Simulation summary

hexagonal diamond silicon by LDA → bulk modulus B 97 GPa [lab value: Si (diamond, Fd-3m): bulk modulus = 98.8 GPa]